DFT results

crystal & symmetry & method & result \\
\hline
YRhZn2Cd2 & Imm2 & PBEsol & density 8.669 g/cm^3; average nearest-neighbor distance 2.726 Å; length of lattice vector a 5.189 Å; cell parameter along the b axis 5.461 Å; unit cell dimension c 7.400 Å; mean Zn–neighbor distance (6 nearest neighbors) 2.625 Å \\
Zr2GaSeS3 & #12 & PBEsol & density 4.400 g/cm^3; average nearest-neighbor distance 2.626 Å; length of lattice vector a 12.44 Å; cell parameter along the b axis 7.173 Å; unit cell dimension c 7.233 Å; lattice parameter β (conventional cell) 90.90 degrees \\
SrEuAg2Cu2Ge4 & #21 & PBEsol & density 7.620 g/cm^3; average nearest-neighbor distance 2.654 Å; length of lattice vector a 6.047 Å; cell parameter along the b axis 10.46 Å; unit cell dimension c 6.019 Å; mean Sr–neighbor distance (16 nearest neighbors) 3.320 Å \\
Pd6Cu6In2Sn & C2/m & r²SCAN & density 10.29 g/cm^3; average nearest-neighbor distance 2.624 Å; length of lattice vector a 8.494 Å; cell parameter along the b axis 11.99 Å; unit cell dimension c 6.056 Å; lattice parameter β (conventional cell) 134.3 degrees \\